DFT results

pristine rhodium (111) substrate, Cl atom (in Cl2Ti; bonded to Ti, and to Rh of the surface; one of 2 alike) of the adsorbed product of the step TiCl3* → TiCl2* + Cl* (earlier: TiCl4 dissociates at its bond to Cl), at a coverage of 1.01/nm²; RPBE ΔSCF on r2SCAN+rVV10 geometries (remark: its lab check passed, but had no case like this; the product may have lower forms); Cl 2p3/2 core-level binding energy relative to E_F (calibrated against one experimental peak) 198.46 eV
substrate-free HfO2 film 5 cation layers thick, cut parallel to the (211) plane of the antipolar Pbca crystal, 4 O replaced with 4 NH per face per 89 Å² surface unit cell, indices based on a 10.0 × 5.2 × 5.0 Å unit cell; PBEsol on r2SCAN+rVV10 geometries (remark: not checked against measurements; sensitive to the arrangement of H); magnitude of the vacuum potential step across the slab 0.00 eV
SiHCl2/NiSi(111) adsorption system (Ni/Si-terminated, 1.7 CH2CHCH2/nm² preadsorbed), periodic surface cell of 1.16 square nanometres; optB88-vdW//rev-vdW-DF2 (remark: the same calculation in rev-vdW-DF2 missed its lab check on clean surfaces); ΔE_f (vs. HCl(g), SiH4(g), H2(g)) -2.85 eV; change in E_ads with respect to the pristine surface (positive = less strongly bound) -0.09 eV
MoP [P-6m2, No. 187], freestanding 1.13-nm-thick (11-20)-oriented thin film, 7 layers of atoms, upper face decorated with ordered fluorine adatoms (5.6 nm⁻²), J ∥ [0001], T = 300 K; PBEsol on rescaled r2SCAN geometries (remark: not checked against measurements; functionals differ widely on its moments); ballistic electrical conductance per unit transverse length 8.34 G₀/nm; G_ballistic/A 0.574 ×10¹⁵ S/m²; specific ballistic conductance (G/A) divided by its bulk value 0.757; CRTA conductivity divided by the bulk value at identical τ 0.389
diamond cubic Si [Fd-3m, No. 227], substitutional tin impurity adjacent to a substitutional platinum impurity, charge -1, spin 1/2, about C1 symmetry, nucleus: Si with 4 Si at 2.31 to 2.36 Å, 3.88 Å from the atom with the most spin; DD-PBE0 on HSE06 geometries (remark: sensitive to the k-mesh); N↑ − N↓ in the atom's Voronoi cell 0.019 electrons
slab model of the orthorhombic Pca21 Hf0.5Zr0.5O2 (010) surface (free-standing, 6 cation layers), polar axis c, Hf and Zr in alternate planes, 2×1 cell, bare, doped with 1 Ti for Hf per 53 Å² cell, dopants in the second cation layer; PBEsol on r2SCAN+rVV10 geometries (remark: the same calculation in r2SCAN+rVV10 missed its lab check); segregation energy ΔE_seg with respect to the slab's middle layers (negative values favour segregation) -0.367 eV per Ti
rocksalt MgO with 1 Mg replaced by Be in a supercell of 16 formula units, (111) film clamped to the lattice of VN, space group Cm, pseudocubic axes a ≤ b ≤ c; DFT (LDA) (remark: the same calculation in r2SCAN+rVV10 missed its lab check; r2SCAN+rVV10 missed a lab check of how strain shifts anatase's soft mode); Δε_soft/ε_ion along a 0.14; Δε_soft/ε_ion along b 0.14
wurtzite GaN, gallium vacancy defect adjacent to an oxygen-for-nitrogen substitution, N↑ − N↓ equivalent to 1 μB at q = +1 and 2 μB at q = 0; HISS (remark: the spin is unsure; may be a broken-symmetry spin state; such values missed their lab check); vertical emission energy for radiative capture of an electron by the defect in charge state +1 1.99 eV; Franck-Condon photoionization energy for electron release from charge 0 3.44 eV; vertical transition energy for radiative hole capture, initial charge state 0 0.62 eV; vertical absorption energy for exciting a valence band electron to the defect at charge +1 2.07 eV
non-crystalline In-Ga oxide of metal composition In:Ga = 3:1, O atom (bonded to 3 In; 2.93 Å from the defect) at an O vacancy holding one H (charge +1; as H on metal; the missing O was bonded to 3 In and 1 Ga; nearest metals In at 2.1 Å, In at 2.1 Å, Ga at 2.4 Å, In at 2.6 Å and In at 3.6 Å); DFT (r2SCAN) (remark: not checked against measurements; a learned potential made the glass; without the cell's charged background, about 0.2 eV higher per unit of positive charge; with the core hole its sign may differ); initial-state O 1s core-level shift (CLS) from the mean O binding energy in the defect-free film -0.24 eV; O 1s binding energy shift in the initial-state approximation, relative to the same atom without the defect 0.00 eV
Al3YN4 [Cm, No. 8], lithium interstitial, ordered alloy, elemental reference states for all atomic chemical potentials; hybrid DFT (HSE06) (remark: a lower state may be missing; not checked against measurements); defect formation energy with E_F halfway between the VBM and CBM -0.42 eV; ground-state defect charge for E_F − E_V = E_g/2 1 e; formation energy E_f of the defect with charge +1 for a Fermi level at the top of the valence band -2.28 eV
Mo [Im-3m, No. 229], ordered alloy with Zr substituting for 1 of 16 Mo atoms, charge-neutral Mo15Zr cell with Pm-3m symmetry, uniaxial tensile loading along [100], all other stress components relaxed to zero; DFT (r2SCAN); Cauchy stress at 12.5% tensile strain 28.7 GPa; Cauchy stress at 15% tensile strain 28.3 GPa; Cauchy stress at 17.5% tensile strain 27.1 GPa
amorphous In-Ga oxide (In:Ga = 1:5), O atom (bonded to 1 In and 2 Ga at 1.79 to 2.16 Å), defect-free, quenched sample 4; HSE06 on r2SCAN geometries (remark: such values missed their lab check; a learned potential made the glass); C_Q(¹⁷O) 5.35 MHz
pristine Ru(0001) slab, band of the rock of CH3 bonded to C (mixed with the twist of CH2 bonded to C and Zn; wag of CH2 bonded to C and Zn; the 4th highest in wavenumber of 4 such; 2 modes per cell) at the reacting site before the step ZnEt* → Zn* + Et* (earlier: ZnEt2 dissociates at its bond to Et), slab model with a cell area of 1.0 nm²; r2SCAN+rVV10 (remark: not checked against measurements); out-of-plane IR intensity per cell 0.6 km/mol
(101) face of α-cristobalite (SiO2) bearing 4.9 single silanols (≡Si–OH) per square nanometre, reaction O-H* + SiMe3(NHSiMe3) + MeNH2 → O-SiMe3* + SiMe3(NH2) + MeNH2 (first ligand exchange), computational cell spanning 1.63 nm^2; r2SCAN+rVV10; Δμ_⊥ per cell after the step vs. the surface before it (positive outward, any gas product removed) 0.41 e Å
RuO2 [P42/mnm, No. 136], C bound to the Ru vacancy, C at a site neighboring 3 O; r2SCAN+rVV10 on rescaled r2SCAN geometries (remark: not checked against measurements; run without spin, though r2SCAN would give the crystal moments); interstitial C–vacancy binding energy without zero-point correction (positive = attractive) 4.37 eV; C–vacancy binding energy (relative to interstitial C, positive for attraction, with r2SCAN ZPE correction) 4.36 eV
an extra Na atom in amorphous Ni50Zr50, relaxed from the largest voids, mean over sites; RPBE on r2SCAN geometries (remark: the same calculation in r2SCAN missed its lab check; a learned potential made the glass; other atoms move most in some hops; single hops understate the barrier to diffusion); lowest single-hop migration barrier 0.95 eV
pristine Cu(111) slab, band of the bend of CH bonded to two C (mixed with the bend of CH bonded to two C and Ru; bend of CH bonded to two C and Cu; one mode per cell) at the reacting site after the step RuCp2 → Ru(C5H5)* + C5H5*, slab model with a cell area of 0.9 nm²; r2SCAN+rVV10 (remark: such values missed their lab check in r2SCAN+rVV10; the product may have lower forms); harmonic wavenumber 867 cm-1
ZnGaInO4 [P2/m, No. 10], zinc vacancy defect adjacent to a magnesium-for-zinc substitution, cation-ordered cell, M = 1 μB at charge -1, M = 0 μB at charge -2; DD-r2SCAN (remark: one charge is never the lowest (negative U); such values missed their lab check); photoluminescence linewidth at 0 K for recombination of a conduction-band electron with the defect in charge state -1 0.50 eV
Al2O3 (amorphous) on Ga2O3(-201) (β phase), O atom (bonded to 3 Al at 1.80 to 1.88 Å; 2.5 Å from the defect's centre; 1.9 Å into the amorphous Al2O3 from the interface) at an O vacancy (charge 0; 1.0 Å into the amorphous Al2O3 from the interface) in a stack; HSE06 ΔSCF (remark: atoms' shifts narrowly missed their lab check; one small model of the interface; the glass has partly ordered; includes this model's interface dipole); O 1s XPS binding-energy shift relative to the mean peak position in defect-free β-Ga2O3 0.07 eV
tetragonal (P42/nmc) HfO2 with La on 12.5% of the cation sites and Mo on 6.25% of the cation sites, stress-free, one quasi-random Hf26La4Mo2O64 cell; r2SCAN+rVV10 (remark: the tetragonal cell is distorted, and is tetragonal only on average); average Born effective charge of La 4.28 e; average Born effective charge of Hf 5.26 e; average Born effective charge of Mo 6.16 e; average Born effective charge of O -2.60 e
NbSi2 [P6222, No. 180], vacancy-mediated copper diffusion, substitutional on the Si site, paired with a Si vacancy, chemical potentials limited by the elemental phases or spontaneous vacancy formation, competing compounds neglected; RPBE on r2SCAN geometries (remark: the same calculation in r2SCAN missed its lab check; diffusion in real samples may be far faster); diffusion activation energy at the equilibrium vacancy concentration under Nb-rich conditions 2.30 eV; diffusion activation energy at the equilibrium vacancy concentration under Si-rich conditions 3.09 eV
Pd [Fm-3m, No. 225], fluorine interstitial, lowest-energy site, F coordinated by 4 Pd, F from HF with H2 released; r2SCAN+rVV10 on rescaled r2SCAN geometries (remark: not checked against measurements; run without spin, though r2SCAN would give the crystal moments); energy of solution ΔE_sol (ZPE not included) 3.81 eV; impurity solution energy after r2SCAN zero-point correction 3.75 eV
the reaction SiH2Cl2* → SiHCl2* + H* on Si-terminated CoSi2(111) precovered with 9.0 Cl per nm², 1.12 nm² cell; RPBE//rev-vdW-DF2 (remark: the surface itself rearranges; the layer rearranges into a higher form than its reference, and a lower one may exist; may include a further rebuilding of the surface; a lower path may have been missed; the reactant is unbound in this method, so this means little); intrinsic activation energy of the surface step, from the adsorbed reactant 3.36 eV
non-crystalline Ga-Zn oxide of metal composition Ga:Zn = 5:1, O atom (neighbours Ga at 1.91 Å (which has 5 O), Zn at 1.92 Å (5 O), Ga at 2.07 Å (5 O), Zn at 2.13 Å (5 O); 3.68 Å from the defect) at an O vacancy (charge 0; the missing O was bonded to 3 Ga; nearest metals Ga at 1.6 Å, Ga at 1.7 Å, Ga at 2.1 Å, Zn at 2.8 Å and Ga at 3.0 Å); r2SCAN with a full core hole (remark: such values missed their lab check; a learned potential made the glass); E_onset(with defect) − E_onset(without defect) for the same atom's O K-edge absorption -0.03 eV; O K-edge absorption centroid shift relative to the same atom without the defect 0.33 eV